Ca2Pd3Pt (R-3m, No. 166) / DFT-r2SCAN / reflectance (450 nm): 48 % / reflectance (550 nm): 55 % / reflectance (633 nm): 64 % / reflectance (650 nm): 66 %
Fr2CdS2 (Ibam, No. 72) / r²SCAN+rVV10 / electron density of states mass: 0.25 m_e / effective density of conduction states at 300 K: 3.1e+18 per cm³ / distance to the next conduction band: 1.72 eV / hole mass: 3.6 m_e / hole density of states mass: 6.7 m_e / effective density of valence states at 300 K: 4.3e+20 per cm³
BaRhPtSn2 (P4/nmm) / DFT-r2SCAN / hydrostatic bulk modulus: 86.8 GPa
Cr3Ni3Rh2 (Immm, No. 71) / r²SCAN + SOC / orbital moments (spins along a, Rh): 0.009 μB / orbital moments (spins along b, Rh): 0.008 μB
Zr4Pd3Pt (Pm, No. 6) / DFT-r2SCAN / interband ε2 (0.5 eV): 66 / interband ε2 (0.75 eV): 42 / interband ε2 (1 eV): 35 / interband ε2 (1.25 eV): 30 / interband ε2 (1.5 eV): 26 / interband ε2 (2 eV): 20
Rb2CdP2O7 (P21/c, No. 14) / DFT-r2SCAN / electrons per atom (filled shells, Rb 4p): 6.0 / band centre from the valence band top (filled shells, Rb 4p): -8.53 eV / electrons per atom (filled shells, Cd 4d): 9.9 / band centre from the valence band top (filled shells, Cd 4d): -5.99 eV / electrons per atom (filled shells, P 3p): 1.1 / band centre from the valence band top (filled shells, P 3p): -4.82 eV
CsThReN4 (P21/m, No. 11) / DFT-r2SCAN / mean electron effective mass: 1.40 m_e
Na3NpO4(OH)2 (Fdd2, No. 43) / DFT-r2SCAN / distance to the next conduction band: 0.00 eV / hole mass: 10 m_e / hole density of states mass: 15 m_e / effective density of valence states at 300 K: 1.5e+21 per cm³ / distance to the next valence band: 0.00 eV